At the DD-PBE0 on HSE06 geometries level, manganese at the silicon position in sinoite (Si$_2$N$_2$O) (charge +1, spin 1, about C1 symmetry, nucleus: Mn with 1 O at 1.68 Å and 3 N at 1.75 to 1.76 Å, part of the defect and with the most spin) (remark: transition-metal guests' couplings missed their lab check; the orbital term is left out, and may be large) shows an isotropic ⁵⁵Mn HFC a$_{iso}$ of -85.9 MHz and a uniaxial hyperfine parameter b of manganese-55 (defined by A∥ = a + 2b) of -26.7 MHz.
According to HSE06, manganese at the titanium position in tetragonal SrTiO$_3$ (charge 0, spin 3/2, about C1 symmetry, nucleus: Mn with 6 O at 1.86 to 1.96 Å, part of the defect and with the most spin) (remark: transition-metal guests' couplings missed their lab check; some of the distortion may be the host's own; its structure isn't quite that of the measured centre; the orbital term is left out, and may be large) has an isotropic ⁵⁵Mn HFC a$_{iso}$ of -127 MHz and a uniaxial hyperfine parameter b of manganese-55 (defined by A∥ = a + 2b) of 0.88 MHz.
According to DD-PBE0 on HSE06 geometries, manganese at the hafnium position in hafnon (HfSiO$_4$) (charge +1, spin 2, about Cs symmetry, nucleus: Mn with 6 O at 1.89 to 2.10 Å, part of the defect and with the most spin) (remark: transition-metal guests' couplings missed their lab check; the ground state is unsure; the orbital term is left out, and may be large) has an isotropic ⁵⁵Mn HFC a$_{iso}$ of -106 MHz and a uniaxial hyperfine parameter b of manganese-55 (defined by A∥ = a + 2b) of 4.16 MHz.
According to PBEsol on HSE06 geometries, Mn on C's site in C in Fd-3m (charge 0, spin 1/2, about D2d symmetry, nucleus: Mn with 12 C at 1.76 to 2.57 Å, part of the defect and with the most spin) (remark: transition-metal guests' couplings missed their lab check; the orbital term is left out, and may be large) has an isotropic ⁵⁵Mn HFC a$_{iso}$ of -43.1 MHz and a uniaxial hyperfine parameter b of manganese-55 (defined by A∥ = a + 2b) of 124 MHz.